First-principles data

compound & space group & system & functional & remark & result & experimental value \\
\hline
ReBaO$_3$ & P6$_3$/mmc & - & PBEsol & - & density of states at the Fermi level 0.165 states/eV per atom & - \\
Mo$_4$TiZrN$_6$ & P$\bar{3}$m1 & - & PBEsol & - & V/N 10 Å³/atom & - \\
monoclinic In$_2$Ge$_2$O$_7$ & - & - & SevenNet-l3i5 (machine-learned potential) & - & ΔH$_f$ -1.6 eV/atom & - \\
SrZnVO4 & I4mm & - & r2SCAN & - & density of states within about 0.2 eV of the Fermi energy 0.488 states/eV per atom; near-E$_F$ spin polarization 95.91 %; maximum local spin moment 0.723 μ_B & - \\
TiO$_2$ & Pnma & - & PBEsol & - & calculated VBM–CBM gap 2.9 eV & TiO2 (phase not stated): band gap = 3.0 eV (298 K) \\
InC & Fm$\bar{3}$m & - & PBEsol & - & density of states within about 0.2 eV of the Fermi energy 0.509 states/eV per atom; mean Fermi velocity ⟨v$_F$⟩ 7.918 10⁵ m/s; polycrystalline shear modulus in the Voigt-Reuss-Hill approximation 63.81 GPa; modulus of elasticity (Hill average) 166.4 GPa; elastic constant C$_{11}$ 243.8 GPa; elastic constant C$_{12}$ 90.54 GPa & - \\
ZrS$_2$ & - & two-dimensional (2D) nanosheet & GFN1-xTB (tight binding) & - & lowest optical phonon frequency at Γ (imaginary shown as negative) 124.0 cm⁻¹ & - \\
In2NP & P-4m2 & - & PET-OMAD-S (machine-learned potential) & - & bulk modulus K 91 GPa & - \\
GaScMgO$_4$ & R3m & (0001) biaxial strain, ε = -0.8% & LDA & doubtful & harmonic mean of the directional hole effective masses 1.432 m_0 & - \\
SnCa$_6$GeO$_2$ & P4/mmm & - & PBEsol & without LO-TO splitting & ω$_{max}$(Γ) 361 cm⁻¹ & - \\
WS2 & - & sheet, +0.5% uniaxial strain along a shortest lattice vector & PBE & without LO-TO splitting & ω$_{max}$(Γ) 421 cm⁻¹ & - \\
Ge$_3$Si$_3$N$_8$ & Imm2 & (001) biaxial strain, ε = +3% & r2SCAN & - & harmonic mean of the directional hole effective masses 0.728 m_0 & - \\
AlScSiO & R$\bar{3}$m & - & SevenNet-l3i5 (machine-learned potential) & - & elastic constant C$_{44}$ 62.02 GPa; VRH Poisson's ratio 0.347; v$_L$ (polycrystal) 6.386 km s⁻¹; transverse sound velocity v$_t$ of the polycrystalline aggregate 3.088 km s⁻¹; elastic Debye temperature θ$_D$ 409.6 K & - \\
CaCl$_2$ & - & two-dimensional (2D) nanosheet, -1.5% in-plane uniaxial strain perpendicular to the shortest lattice vector & HSE06@PBE & - & calculated VBM–CBM gap 7.6 eV & - \\
L21 Fe$_2$MnSi & - & - & PBEsol & - & density of states within about 0.2 eV of the Fermi energy 1.003 states/eV per atom; mean Fermi velocity ⟨v$_F$⟩ 1.307 10⁵ m/s; near-E$_F$ spin polarization 98.06 %; maximum local spin moment 2.430 μ_B; Drude ħω_p (rms average over x, y and z) 2.659 eV; ρ$_{0λ}$ averaged over transport directions 12.15 10⁻¹⁶ Ω m² & - \\
Mn$_3$Se$_2$ & P4mm & - & PBEsol & - & V/N 15 Å³/atom & - \\